First-principles data

zinc-blende AlP [F-43m], -1% uniaxial deformation along [110]
functional: r2SCAN
calculated direct band gap: 3.915 eV
experiment: unstrained AlP (F-43m): smallest direct gap 3.6 eV (298 K, at zone centre)

InGa5AlAs7 [R3m]
functional: HISS
calculated direct band gap: 1.442 eV